Calculated properties

Crystal	Space group	System	Functional	Remark	Result
Hf3ZrPd2	P4mm	(110) surface, 6.9 Å film	SCAN+rVV10	doubtful: it includes the strain energy of another functional's geometry	surface formation energy 2.12 J m-2
hexagonal BaNi₂Ge	P6₃/mmc, No. 194	-	hybrid DFT (HSE06)	-	electronic density of states near the Fermi level (within about 0.2 eV) 0.587 states/eV per atom
K2CuVSe4	Fddd	(100) surface, 5.5 Å film	HISS	-	theoretical energy band gap 1.31 eV
tetragonal BaPtPdIn₂	P4/nmm, No. 129	-	SOGGA	-	electronic density of states near the Fermi level (within about 0.4 eV) 0.556 states/eV per atom